Calculated properties

HSE06 gives a neutral Si-on-Hg antisite in Tl2HgSiSe4 [I-42m] (32-atom cell) a computed largest energy gap near the Fermi level of 0.896 eV and a computed highest occupied to lowest unoccupied eigenvalue gap of 0.896 eV.
HSE06 gives the Mn_Ni defect (6-fold site) in Ti₄Ni₇Ge₆ [Im-3m, cubic] (1/14 substitution) a density of electronic states g(E) within roughly 0.4 eV on either side of the Fermi level of 0.556 states/eV per atom.
BLYP gives Sr6AlSb2 [P-62m] a computed Eg of 0.00 eV.
r2SCAN predicts that a neutral Te-on-Se antisite in Ag2CdSiSeTe3 [Cm] (32-atom cell) has a mean radial displacement of the defect's first coordination shell (positive outward) of 0.132 Å and a largest displacement of a host atom of 0.165 Å.
MS-B86bl gives the Ge_Si defect in Zr₅Si₃ [P-31m, trigonal] (1/18 substitution) (remark: doubtful: it includes the strain energy of another functional's geometry) a ΔE_sub of -0.12 eV.
HSE06 gives the Nb_Ta defect in TaSnPtS₆ [P1, triclinic] (1/4 substitution) (remark: doubtful: it includes the strain energy of another functional's geometry) a ΔE_sub of -0.84 eV.
TM gives WRhPt3Ni [Cmcm] (remark: doubtful: it includes the strain energy of another functional's geometry) a formation energy per atom of -0.14 eV atom⁻¹.
HISS predicts that the neutral Hᵢ defect in Sc₆Sn₂O [P-3m1, trigonal] (cell size N_atoms = 27) has a density of electronic states g(E) within roughly 0.4 eV on either side of the Fermi level of 0.736 states/eV per atom.
r2SCAN+D3(BJ) gives the neutral Liᵢ defect in Cd₃Hg₂S₄Te [Imm2, orthorhombic] (30-atom supercell, referenced to the pure elements) a ΔEf of -0.68 eV.
rev-vdW-DF2 predicts that the neutral Va_Pd defect in V₃Pd₂ [I4/mmm, tetragonal] (cell size N_atoms = 25) has a density of electronic states g(E) within roughly 0.4 eV on either side of the Fermi level of 0.953 states/eV per atom.
LDA gives a (110)-oriented Zr₃ZnO surface [Cmcm, orthorhombic] (12.9 Å thick layer) a density of electronic states g(E) within roughly 0.2 eV on either side of the Fermi level of 0.834 states/eV per atom.
r2SCAN predicts that the neutral Va_Lu defect in Cs₂LuAgCl₆ [Fm-3m, cubic] (cell size N_atoms = 40) has a net spin magnetisation per cell of 3 μ_B and a maximum atom-resolved spin moment of 0.383 μ_B.